CaSnZn2O4 (Pmm2) by r²SCAN → volume 16.0 Å³/atom
Al1 Ga1 Se3 Te1 Zn1 (P1), substitutional As on the Te site, 1-in-5 replacement by r²SCAN → substitution energy 1.12 eV
O2 Se1 (Pmc21) by HSE06+D3 (remark: doubtful: two programs disagree under rev-vdW-DF2) → lattice constant c 7.806 Å, mean distance to the nearest neighbour 1.676 Å, mean distance from Se to its 3 nearest neighbours 1.733 Å
As1 In2 N1(110) surface (Pmc21), thickness t = 16.9 Å by r²SCAN → electron affinity 4.75 eV
Al2 In1 Zn2, slab cut parallel to the (100) plane, film thickness ~10 Å, plane indexed on the ordered lattice by HISS (remark: doubtful) → density of states within about 0.2 eV of the Fermi level 0.312 states/eV per atom
ordered GaTe0.625Se0.375 (Pm) by PBEsol0 → calculated band gap 1.73 eV
Nb1 O5 V1(100) surface (P4/nmm), thickness t = 6.8 Å by HSE → ionization potential 8.74 eV
La2YNi2B2N3 (I4/mmm), C substituting for N (next to 1 B), 1 in 15 by DFT-LDA (remark: doubtful: it includes the strain energy of another functional's geometry) → substitution energy 3.30 eV
ordered BeZnS1.6Te0.4 (Cm), substitutional Au on the Zn site (site 3 of 5), 1-in-10 replacement by GGA-PBEsol (remark: doubtful) → net spin moment of the cell 0.280 μB, largest spin moment on one atom 0.037 μB
Mg1 Nb1 Zn2(110) surface (P4/mmm), thickness t = 8.3 Å by GGA-PBEsol → work function 3.98 eV
Au5 Pd4 (Immm) by EAM (force field) (remark: without LO-TO splitting) → highest zone-center phonon 157 cm-1
Co2 Fe1 Mn1 Ni4 (P-4m2), substitutional Cu on the Mn site, 1-in-4 replacement by r²SCAN → density of states within about 0.4 eV of the Fermi level 0.699 states/eV per atom, spin polarisation near the Fermi level -56.10 %, net spin moment of the cell 47.24 μB, largest spin moment on one atom 3.565 μB
Li1 Ni2 Si1 (Fm-3m), substitutional Ga on the Si site, 1-in-8 replacement by r²SCAN → substitution energy 0.69 eV
As2 Mn1 Sc6(10-10) surface (P-62m), thickness t = 18.7 Å by r²SCAN+rVV10 → density of states within about 0.2 eV of the Fermi level 0.731 states/eV per atom
Lu2 O2 Se1 (P63/mmc), neutral Lu self-interstitial, supercell of 30 atoms by r²SCAN → net spin moment of the cell 1.004 μB, largest spin moment on one atom 0.024 μB
LaZn2Al2 (I4/mmm), neutral Zn-on-La antisite, 25-atom cell by r²SCAN → density of states within about 0.4 eV of the Fermi level 0.317 states/eV per atom